* Cu3P2S8 in No. 164: r²SCAN+rVV10 computed band-gap energy 0.00 eV
* EuLiFr2Cl6 in No. 225: r²SCAN+rVV10 computed band-gap energy 0.31 eV
* Ag4Sc5Y in No. 123: r²SCAN computed band-gap energy 0.00 eV
* HfThBa2O6 in No. 87: HSE computed band-gap energy 5.67 eV
* ordered Cs0.5Rb0.5YSe2 in No. 187: r²SCAN+rVV10 computed band-gap energy 2.26 eV
* Cs2SiTeSeS in No. 12: HSE computed band-gap energy 3.01 eV
* Ba2Si in Fm-3m: HSE computed band-gap energy 0.39 eV
* Mg10Si3O14F4 in No. 58: r²SCAN computed band-gap energy 5.90 eV
* HfCa6O8 in No. 225: GW (G₀W₀@r²SCAN) computed band-gap energy 6.99 eV
* In2Zn2S5 in No. 160: GW (G₀W₀@r²SCAN) computed band-gap energy 1.10 eV [experiment: band gap 2.7 eV (IIIa, 300 K, direct, E perpendicular to c, absorption)]
* Ta4RuS8 in No. 194: HSE computed band-gap energy 0.00 eV
* PbLuH in No. 187: r²SCAN computed band-gap energy 0.00 eV